1. CaHgSi (F-43m): DFT-r2SCAN shear elastic modulus 20 GPa, Young's modulus 55 GPa
2. hexagonal Hf$_{5}$Ge$_{3}$B (P6$_{3}$/mcm): DFT-r2SCAN magnetic moment 0.00 μB/atom